Simulation summary

Formula & Space group & Functional & Average volume per atom [Å3/atom] \\
\hline
NbBr2Cl2 & Immm & r²SCAN+D4 & 27.4 \\
triclinic NiMo$_2$S$_4$ & P$\bar{1}$ & r²SCAN & 15.9 \\
orthorhombic OsOCl$_2$ & Immm & r²SCAN+rVV10 & 18.2 \\
trigonal BaBi$_2$O$_6$ & P$\bar{3}$1m & r²SCAN & 17.5 \\
TlAsCl4 & P-1 & r²SCAN+rVV10 & 28.5 \\
monoclinic K$_2$NaAs$_7$ & Cc & r²SCAN & 31.2 \\
Mn3F8 & P21/c & r²SCAN+U+rVV10 & 13.0 \\
TlScTe2 & R-3m & r²SCAN+rVV10 & 31.2 \\